bare α-quartz SiO2(0001) with a siloxane-bridged termination, one impact of a neutral 25 eV Ar atom, incident along the normal, on a line that passes 1.66 Å from O at the top and 1.59 Å from O 0.2 Å below the top, slab at 0 K, depths below the host's highest atom, negative above it by r2SCAN molecular dynamics (remark: one trajectory, not a mean) => kinetic energy of the projectile at t = 1.2 fs 25.02 eV, kinetic energy of the projectile at t = 7.1 fs 24.83 eV, kinetic energy of the projectile at t = 13.1 fs 23.52 eV, kinetic energy of the projectile at t = 19.4 fs 18.85 eV, kinetic energy of the projectile at t = 22.2 fs 16.07 eV, kinetic energy of the projectile at t = 26.8 fs 12.44 eV
initially clean buckled-dimer Si(100)-p(2×2) with 13.5 F atoms added per nm², one impact of a neutral 25 eV Ne atom, incident along the normal, aimed at a point 0.1 Å from the highest Si atom, on a line that passes 1.30 Å from F 0.8 Å above the top and 1.50 Å from F 0.6 Å above the top, slab at 0 K, depths below the host's highest atom, negative above it by r2SCAN molecular dynamics (remark: one trajectory, not a mean) => kinetic energy of the projectile at t = 0.8 fs 25.00 eV, kinetic energy of the projectile at t = 5 fs 24.80 eV, kinetic energy of the projectile at t = 9.3 fs 22.64 eV, kinetic energy of the projectile at t = 14.1 fs 12.96 eV, kinetic energy of the projectile at t = 17.6 fs 2.91 eV, kinetic energy of the projectile at t = 24.9 fs 4.17 eV